PBEsol predicts that the (010) face of orthorhombic Ir5Ta in Cmmm (thickness t = 11.6 Å) has an E_surf of 3.0 J m⁻².
optPBE-vdW gives the (10-10) surface of Mg3Pt2PdGa3 in P-62m (18.1 Å film) (remark: doubtful: it includes the strain energy of another functional's geometry) an E_surf of 1.2 J m⁻².
PET-OMAD-S+D3(BJ) (machine-learned potential) gives the (11-20) face of rhombohedral potassium hexafluorobromate(V) in R-3m (thickness t = 7.7 Å) an E_surf of 0.1 J m⁻².
r2SCAN predicts that the (110) face of orthorhombic Cd2OS in Cmc2_1 (thickness t = 7.0 Å) (remark: doubtful: the cells may differ in a second way, such as a distortion that only some of them made, so their differences needn't come from the stated change) has an E_surf of 0.4 J m⁻².
HSE03 predicts that the (001) face of orthorhombic Cu5Au6Ni in Immm (thickness t = 6.0 Å) (remark: doubtful: it includes the strain energy of another functional's geometry) has an E_surf of 1.1 J m⁻².
r²SCAN+rVV10 predicts that the (010) face of monoclinic MnCaF6 in C2/m (thickness t = 8.6 Å) has an E_surf of 0.7 J m⁻².
r²SCAN+SOC gives the (001) surface of Pt2Cu13 in P-1 (10.9 Å film) (remark: doubtful: it includes the strain energy of another functional's geometry) an E_surf of 1.8 J m⁻².
PBEsol predicts that the (11-20) face of trigonal SnPdAuAg in P3m1 (thickness t = 4.6 Å) has an E_surf of 0.9 J m⁻².
r²SCAN+rVV10+SOC gives the (110) face of tetragonal ordered Hf0.5Zr1.5Au in P4mm (thickness t = 9.2 Å) (remark: doubtful: it includes the strain energy of another functional's geometry) an E_surf of 2.1 J m⁻².
HISS+SOC predicts that the (110) face of tetragonal Ni2La2O5 in P4_2/m (thickness t = 9.3 Å) (remark: doubtful: it includes the strain energy of another functional's geometry) has an E_surf of 1.4 J m⁻².
PET-OMat-S (machine-learned potential) predicts that the (010) face of orthorhombic InCu2Pt3 in Cmmm (thickness t = 18.1 Å) has an E_surf of 1.3 J m⁻².
HSE06 gives the (100) face of orthorhombic GaBiO3 in Pnma (thickness t = 8.4 Å) an E_surf of 0.7 J m⁻².